Simulation summary

Within r2SCAN+U shifted to the HSE06 gap, triclinic MgMn2Sb4O12 in No. 1 is found to have an energy at which direct absorption first reaches 1 per micrometre of 3.29 eV, a theoretical absorption onset relative to the band gap of 0.58 eV, an energy at which direct absorption first reaches 10 per micrometre of 3.68 eV, an absorption coefficient at 589 nm from direct transitions of 0.00 per μm and a photovoltaic efficiency limit of a 0.5 μm film from direct optical transitions of 2.6 %. Within r2SCAN shifted to the HSE06 gap, monoclinic SnAs2O7 in No. 14 is found to have an energy at which direct absorption first reaches 1 per micrometre of 5.14 eV, a theoretical absorption onset relative to the band gap of 0.36 eV, an energy at which direct absorption first reaches 10 per micrometre of 5.84 eV, an absorption coefficient at 589 nm from direct transitions of 0.00 per μm and a photovoltaic efficiency limit of a 0.5 μm film from direct optical transitions of 0.0 %. Within r2SCAN shifted to the HSE06 gap, tetragonal Na6BaO4 in No. 137 is found to have an energy at which direct absorption first reaches 1 per micrometre of 3.62 eV, a theoretical absorption onset relative to the band gap of 0.57 eV, an energy at which direct absorption first reaches 10 per micrometre of 4.05 eV, an absorption coefficient at 589 nm from direct transitions of 0.00 per μm and a photovoltaic efficiency limit of a 0.5 μm film from direct optical transitions of 1.2 %. Within r2SCAN+rVV10 shifted to the HSE06 gap, monoclinic Rb2ZrBr4F2 in No. 12 is found to have an energy at which direct absorption first reaches 1 per micrometre of 4.20 eV, a theoretical absorption onset relative to the band gap of 0.28 eV, an energy at which direct absorption first reaches 10 per micrometre of 4.35 eV, an absorption coefficient at 589 nm from direct transitions of 0.00 per μm and a photovoltaic efficiency limit of a 0.5 μm film from direct optical transitions of 0.0 %. hexagonal RaCoO3 in No. 194 was studied in r2SCAN+U shifted to the HSE06 gap, where its energy at which direct absorption first reaches 1 per micrometre equals 3.21 eV, its theoretical absorption onset relative to the band gap equals 0.52 eV, its energy at which direct absorption first reaches 10 per micrometre equals 3.29 eV, its absorption coefficient at 589 nm from direct transitions equals 0.00 per μm and its photovoltaic efficiency limit of a 0.5 μm film from direct optical transitions equals 2.7 %. Within r2SCAN+U shifted to the HSE06 gap, rhombohedral NiIn2TiO6 in No. 146 is found to have an energy at which direct absorption first reaches 1 per micrometre of 4.09 eV, a theoretical absorption onset relative to the band gap of 0.24 eV, an energy at which direct absorption first reaches 10 per micrometre of 4.37 eV, an absorption coefficient at 589 nm from direct transitions of 0.00 per μm and a photovoltaic efficiency limit of a 0.5 μm film from direct optical transitions of 0.0 %. orthorhombic PZT 60/40 in No. 35 was studied in r2SCAN shifted to the HSE06 gap, where its energy at which direct absorption first reaches 1 per micrometre equals 4.21 eV, its theoretical absorption onset relative to the band gap equals 0.83 eV, its energy at which direct absorption first reaches 10 per micrometre equals 4.55 eV, its absorption coefficient at 589 nm from direct transitions equals 0.00 per μm and its photovoltaic efficiency limit of a 0.5 μm film from direct optical transitions equals 0.0 %. Within r2SCAN shifted to the HSE06 gap, chalcopyrite magnesium silicon nitride is found to have an energy at which direct absorption first reaches 1 per micrometre of 5.78 eV, a theoretical absorption onset relative to the band gap of 1.03 eV, an energy at which direct absorption first reaches 10 per micrometre of 5.98 eV, an absorption coefficient at 589 nm from direct transitions of 0.00 per μm and a photovoltaic efficiency limit of a 0.5 μm film from direct optical transitions of 0.0 %. C12H8FeN10 in C2/m was studied in r2SCAN+rVV10 shifted to the HSE06 gap, where its energy at which direct absorption first reaches 1 per micrometre equals 3.03 eV, its theoretical absorption onset relative to the band gap equals 0.13 eV, its energy at which direct absorption first reaches 10 per micrometre equals 3.09 eV, its absorption coefficient at 589 nm from direct transitions equals 0.00 per μm and its photovoltaic efficiency limit of a 0.5 μm film from direct optical transitions equals 4.2 %. Within r2SCAN+rVV10 shifted to the HSE06 gap, Rb2Pb3Cl8 in C2/m is found to have an energy at which direct absorption first reaches 1 per micrometre of 4.72 eV, a theoretical absorption onset relative to the band gap of 0.36 eV, an energy at which direct absorption first reaches 10 per micrometre of 5.28 eV, an absorption coefficient at 589 nm from direct transitions of 0.00 per μm and a photovoltaic efficiency limit of a 0.5 μm film from direct optical transitions of 0.0 %. Within r2SCAN shifted to the HSE06 gap, monoclinic CsCO2N6 in No. 14 is found to have an energy at which direct absorption first reaches 1 per micrometre of 4.51 eV, a theoretical absorption onset relative to the band gap of 0.01 eV, an energy at which direct absorption first reaches 10 per micrometre of 4.54 eV, an absorption coefficient at 589 nm from direct transitions of 0.00 per μm and a photovoltaic efficiency limit of a 0.5 μm film from direct optical transitions of 0.0 %. tetragonal C8H9BCuF6N4 in No. 125 was studied in r2SCAN+rVV10 shifted to the HSE06 gap, where its energy at which direct absorption first reaches 1 per micrometre equals 4.34 eV, its theoretical absorption onset relative to the band gap equals 0.49 eV, its energy at which direct absorption first reaches 10 per micrometre equals 4.43 eV, its absorption coefficient at 589 nm from direct transitions equals 0.00 per μm and its photovoltaic efficiency limit of a 0.5 μm film from direct optical transitions equals 0.0 %.